First-principles data

LAK on r2SCAN geometries run on non-crystalline InGaZnO₄ formed by cooling at 270 kelvin per picosecond, O atom (bonded to 2 In, 1 Ga and 1 Zn at 1.92 to 2.24 Å), quenched sample no. 7, free of defects (remark: such values missed their lab check; a learned potential made the glass) finished: quadrupole coupling C_Q of ¹⁷O = 1.81 MHz